crystal  space group  functional  remark  electron effective mass [m_e]
RbSiH2  C2  r2SCAN+SOC  -  0.49
cubic ordered Zn$_{0.75}$Cd$_{0.25}$O  P$\bar{4}$3m  r2SCAN  -  0.13
trigonal Li$_{2}$AlO$_{2}$F  P$\bar{3}$m1  TASK  -  0.60
trigonal Al$_{6}$NP$_{5}$  P3m1  PBEsol  -  0.24
BaSrCaS3  C2/m  PBEsol  doubtful  0.42
monoclinic Au$_{3}$Al$_{2}$GaSe$_{6}$  C2/m  r2SCAN  -  0.15
monoclinic Rb$_{2}$PdAsP  P2$_{1}$/m  PBEsol  doubtful  0.61
Hg3Al3Sb3SO2  Cm  PBEsol  -  0.21
NaHgSbS4  I-4  r2SCAN  -  0.43
rhombohedral Sc$_{2}$ZnSnO$_{6}$  R3  LDA  -  0.45
tetragonal ordered AlP$_{0.4}$Sb$_{0.6}$  I$\bar{4}$m2  TASK  -  0.31
Ba3SiSe5  I4/mcm  r2SCAN  -  0.51
ScBi2S4Br  C2/m  r2SCAN  -  0.56
Ba2Al3GaSe8  Pm  PBEsol  -  0.50
LaScO3  P21/m  r2SCAN+rVV10  -  0.76
monoclinic Rb$_{2}$SnZn$_{2}$Te$_{4}$  C2/m  SCAN+rVV10  doubtful  0.39
tetragonal Sr$_{5}$Bi$_{2}$O$_{2}$  P4/mmm  optB86b-vdW  -  0.17
orthorhombic In$_{3}$Ga$_{2}$AlAs$_{6}$  C222  mBEEF  -  0.04
monoclinic Sc$_{2}$InY$_{2}$N$_{5}$  C2/m  HSE06  -  0.36
rhombohedral SnPbHf$_{2}$O$_{6}$  R3m  LDA  -  0.38
trigonal BaBiAsO$_{6}$  P312  r2SCAN  -  0.50
CdGe2SeTe2  P3m1  rVV10  doubtful: the gap is so narrow that the bands may be inverted  0.17
monoclinic MgCdH$_{2}$O$_{2}$F$_{2}$  Pm  PBEsol+D3(BJ)  -  0.43
tetragonal NaBeAs  P4/nmm  rSCAN  doubtful  0.47